## ordered Cs0.5K0.5HI2 (I422)
PBEsol results
bulk modulus B_0: 10 GPa

## CoPb2I6 (C2/m)
rVV10 results
bulk modulus B_0: 14 GPa

## CsScTe2 (P6_3/mmc)
LDA results
bulk modulus B_0: 36 GPa

## HfPtGe (P-62m)
PET-MAD-S 1.6 (machine-learned potential) results
remark: doubtful: the cell is unstable against strain in DFT
bulk modulus B_0: 164 GPa

## ordered Ga0.25In0.75Sb0.75As0.25 (Pmm2)
PBEsol results
bulk modulus B_0: 47 GPa

## NbPtS2Se2 (P-3m1)
optB88-vdW results
bulk modulus B_0: 42 GPa

## Sc6TaSbO2 (Fm-3m)
HSE12s results
bulk modulus B_0: 110 GPa

## SnPb3S8 (R-3)
PET-OMat-S (machine-learned potential) results
bulk modulus B_0: 39 GPa

## ScCu3In2O6 (P-3m1)
PET-MAD-S 1.6 (machine-learned potential) results
bulk modulus B_0: 139 GPa

## Rb2K3AgO2Te (Pmm2)
PBEsol results
bulk modulus B_0: 23 GPa

## ordered Rb0.5Cs0.5TlBr0.5Cl1.5 (Pm)
PET-OMAD-S (machine-learned potential) results
bulk modulus B_0: 18 GPa

## NbRu4Al3 (Pmmm)
SevenNet-0 (machine-learned potential) results
bulk modulus B_0: 204 GPa